Na4H4ClF7 (space group Cm, #8) | DFT-LDA (remark: doubtful: it includes the strain energy of another functional's geometry) | ΔH_mix relative to NaHF2 (Pnnm) and NaHCl2 (Pnnm) 23.44 meV per atom